formula; symmetry; system; method; remark; result; observed
α-nickel(II) sulfide(112̄0) slab; -; t_film = 5.1 Å; PBEsol; -; "mean nearest-neighbour (NN) spacing 2.215 Å; film thickness t from the outermost nuclear positions 3.420 Å; separation of the closest pair of atoms 2.197 Å"; -
RhCoPtAl₃; Immm; -; PBEsol; doubtful: a reported test of magnetic order or of stability may not show what is said of it; "unit-cell parameter a 4.034 Å; unit cell dimension b 6.426 Å; unit-cell parameter c 12.07 Å"; -
ordered Zr₀.₅Ti₀.₅N(110) slab; P4/mmm; t_film = 4.4 Å; PBE; doubtful: it includes the strain energy of another functional's geometry; γ_surf 1.24 J m⁻²; -
LiBC₅; Amm2; -; rSCAN; -; electronic density of states near the Fermi level (within about 0.4 eV) 0.022 states/eV per atom; -
ordered Mg₀.₅Zn₀.₅O; -; film, in (110) orientation,, ~8 Å slab cut parallel to the {100} planes of the cubic parent structure; PBEsol; -; "unit-cell parameter a 4.238 Å; unit cell dimension b 4.248 Å; mean nearest-neighbour (NN) spacing 2.109 Å; thickness between the outermost atoms 6.488 Å"; -
diiron silicide (Fe₂Si); I4/mmm; (001) surface, t_film = 8.8 Å; WC; -; E_vac − EF 4.64 eV; -
potassium fluoride (KF); Fm3̄m; (001) surface, t_film = 10.6 Å; PBEsol; -; IP 6.05 eV; KF (Fm-3m): ionisation energy 10.44 eV (photoelectric threshold)
Mg₃Zn₂CdO₆; P31m; -; PBEsol; -; volume per atom 12.5 Å³ per atom; -
Hf₂Au; I4/mmm; Nb substitutional on Hf, with 25% niobium; WC+SOC; -; electronic density of states near the Fermi level (within about 0.4 eV) 0.839 states/eV per atom; -
Ta₂NbSb; Ama2; -; r2SCAN; -; formation energy per atom -0.22 eV/atom; -
wurtzite zinc selenide(112̄0) slab; -; t_film = 7.9 Å; PBEsol; -; IP 5.86 eV; ZnSe (F-43m): ionisation energy 6.7 eV (sum of band gap and electron affinity)
LaCuOS; P-6m2; (11-20) surface, 6.0 Å film; PBE; -; "mean nearest-neighbour (NN) spacing 2.172 Å; film thickness t from the outermost nuclear positions 4.483 Å; separation of the closest pair of atoms 2.078 Å"; -
Co₂ZrSi₂; I4/mmm; neutral vacant Si site, 25-atom cell, chemical potentials of the pure elements; LDA; doubtful: it includes the strain energy of another functional's geometry; energy of formation 4.13 eV; -
YSc₂InN₄; I4/mmm; Ca substitutional on Sc, 1 of 8 replaced; PET-MAD-S 1.6 (machine-learned potential); -; substitution energy E_sub 2.24 eV; -
W2SeTe3; C2/m; sheet, 2 layers; rev-vdW-DF2; -; IP 4.71 eV; -
ordered AgGa₀.₅Al₀.₅O₂(112̄0) slab; P3̄m1; t_film = 6.0 Å; PBE; -; computed electronic band gap 1.26 eV; -
ordered MoTe₁.₅S₀.₅; Cm; two-dimensional crystal, layer count 2; r²SCAN+rVV10; -; cleaving energy 0.38 J m⁻²; -
zirconium diphosphide (ZrP₂); Pnma; (010) surface, t_film = 3.5 Å; BLYP; doubtful: it includes the strain energy of another functional's geometry; γ_surf 0.60 J m⁻²; -
Al3Ga3As2P4; Cm; -; WC; doubtful; average electron effective mass 0.34 mₑ; -
FeB-type titanium monosilicide(100) slab; Pnma; t_film = 9.8 Å; PW91; doubtful: it includes the strain energy of another functional's geometry; γ_surf 2.39 J m⁻²; -
BaAl4; I4/mmm; (100) surface, 9.1 Å film; PBE; doubtful: it includes the strain energy of another functional's geometry; γ_surf 0.77 J m⁻²; -
FeVSi₂; P2₁; -; LDA; doubtful: it includes the strain energy of another functional's geometry; formation energy per atom -0.54 eV/atom; -
Zr₃Te₄S₂; -; two-dimensional crystal; PBE; -; computed electronic band gap 0.00 eV; -
InGaSb2; R3m; Pb substituting for Ga (site 1 of 2), 25% Pb; PBE; -; electronic density of states near the Fermi level (within about 0.4 eV) 0.205 states/eV per atom; -